HISS+SOC run on MgLi2SnTe4 in #82 finished: calculated Eg^dir = 2.290 eV, harmonic mean of the directional hole effective masses = 0.404 m0
rMGGAC run on LiHgBr3 in C2/m, +1% biaxial strain in the (001) plane finished: calculated Eg^dir = 2.982 eV